We ran HSE06 on a Si vacancy near the interface of SiO2 on 4H-SiC(11-20) (5.3 Å into the 4H-SiC from interface 2, at a site bonded to 4 C) (remark: one site in one model; this method missed its lab check) and found that its transition level above valence band of 4H-SiC (-1/-2) is 2.39 eV, its transition level below conduction band of 4H-SiC (-1/-2) is 0.75 eV, its transition level above valence band of amorphous SiO2 (-1/-2) is 4.52 eV, its transition level below conduction band of amorphous SiO2 (-1/-2) is 2.96 eV, its transition level above valence band of 4H-SiC (-2/-3) is 2.85 eV and its transition level below conduction band of 4H-SiC (-2/-3) is 0.28 eV.